Simulation summary

Task: estimate the DFT-r2SCAN result for intermetallic VPd3 (space group P63/mmc).
Answer: bare Drude plasma energy 3.98 eV, minimum unscreened plasma energy over polarizations 3.33 eV, lowest plasmon frequency 8.84 eV, −ε_1/ε_2 at 633 nm 0.05, solar absorptance of an opaque sample 35 % and daylight transmittance of a 10 nm film 14 %

Task: estimate the DFT-r2SCAN result for Li7SbAs4 (space group C2/c).
Answer: principal EFG component V_zz at the Sb site 0.82 ×10²¹ V/m², EFG asymmetry parameter η at the Sb site 0.19, absolute value of eQV_zz/h at the antimony nucleus 10.8 MHz and frequency of the uppermost Sb NQR line 3.22 MHz

Q: What does r2SCAN+rVV10 shifted to the HSE06 gap give for potassium magnesium aluminum chloride (KMgAlCl6) (space group P-31c)?
A: The n_o(589 nm) is 1.67 and the n_c(589 nm) is 1.66.

Q: What does DFT-r2SCAN give for holmium nickel boride (Ho4NiB14) (space group P4/mnc)?
A: The ε_2 at 0.5 eV excluding the intraband (Drude) term is 84, the ε_2 at 0.75 eV excluding the intraband (Drude) term is 39, the ε_2 at 1 eV excluding the intraband (Drude) term is 22, the ε_2 at 1.25 eV excluding the intraband (Drude) term is 17, the ε_2 at 1.5 eV excluding the intraband (Drude) term is 17 and the ε_2 at 2 eV excluding the intraband (Drude) term is 13.